Calculated properties

Calculations on the rearranged hydroxylated hexagonal La2O3(0001) surface with OH groups, after substitution of Cl for 5.0 OH per nm² (1.20 nm² cell) with r2SCAN+rVV10 (remark: a rebuilt layer, which a real surface needn't reach; from a provisional projection) yield a mean ICOHP per Cl-La bond, added Cl with 3 La neighbors of -2.26 eV and a mean Cl-La bond order (ICOBI) for added Cl bonded to 3 La of 0.35.